With r2SCAN shifted to the HSE06 gap, we obtain for monoclinic Cs2Rb2PtO4 (C2/m, #12) a computed optical absorption onset relative to Eg of 0.02 eV, a direct absorption onset at α = 10 μm⁻¹ of 1.77 eV, a direct absorption coefficient at 589 nm of 1.3 per μm and a limiting efficiency of a 0.5-micrometre-thick solar cell based on the direct absorption spectrum of 26.7 %.

With r2SCAN+rVV10 shifted to the HSE06 gap, we obtain for NbHTeS (R3m) a computed optical absorption onset relative to Eg of 0.55 eV, a direct absorption onset at α = 10 μm⁻¹ of 2.68 eV, a direct absorption coefficient at 589 nm of 0.00 per μm and a limiting efficiency of a 0.5-micrometre-thick solar cell based on the direct absorption spectrum of 12.8 %.

With r2SCAN shifted to the HSE06 gap, we obtain for monoclinic CaAg(SeO3)2 (C2/c, #15) a computed optical absorption onset relative to Eg of 0.13 eV and a direct absorption onset at α = 10 μm⁻¹ of 2.06 eV.

Calculations on orthorhombic CuNi3O4 (Cmmm, #65) with r2SCAN+U shifted to the HSE06 gap yield a computed optical absorption onset relative to Eg of 0.58 eV, a direct absorption onset at α = 10 μm⁻¹ of 3.12 eV, a direct absorption coefficient at 589 nm of 0.00 per μm and a limiting efficiency of a 0.5-micrometre-thick solar cell based on the direct absorption spectrum of 3.1 %.

Calculations on tetragonal B2AsP (I-42d, #122) with r2SCAN shifted to the HSE06 gap yield a computed optical absorption onset relative to Eg of 1.98 eV, a direct absorption onset at α = 10 μm⁻¹ of 4.11 eV, a direct absorption coefficient at 589 nm of 0.00 per μm and a limiting efficiency of a 0.5-micrometre-thick solar cell based on the direct absorption spectrum of 0.4 %.

Calculations on monoclinic RbAgBiCl6 (C2, #5) with r2SCAN+rVV10 shifted to the HSE06 gap yield a computed optical absorption onset relative to Eg of 0.10 eV, a direct absorption onset at α = 10 μm⁻¹ of 2.62 eV, a direct absorption coefficient at 589 nm of 0.99 per μm and a limiting efficiency of a 0.5-micrometre-thick solar cell based on the direct absorption spectrum of 17.5 %.

Calculations on rhombohedral KAtBr2 (R-3m, #166) with r2SCAN shifted to the HSE06 gap+SOC yield a computed optical absorption onset relative to Eg of 0.64 eV, a direct absorption onset at α = 10 μm⁻¹ of 4.18 eV, a direct absorption coefficient at 589 nm of 0.00 per μm and a limiting efficiency of a 0.5-micrometre-thick solar cell based on the direct absorption spectrum of 7.6 %.

With r2SCAN+U shifted to the HSE06 gap, we obtain for monoclinic K2FeO3 (C2/c, #15) a computed optical absorption onset relative to Eg of 0.00 eV, a direct absorption onset at α = 10 μm⁻¹ of 2.76 eV, a direct absorption coefficient at 589 nm of 0.00 per μm and a limiting efficiency of a 0.5-micrometre-thick solar cell based on the direct absorption spectrum of 17.1 %.